Simulation summary

| Crystal | Symmetry | Method | Remark | Highest Γ-point phonon frequency [cm^-1] |
|---|---|---|---|---|
| La2O4 | Immm | r²SCAN | without LO-TO splitting | 868 |
| MnO5Ti2 | C2/c | r²SCAN | without LO-TO splitting | 742 |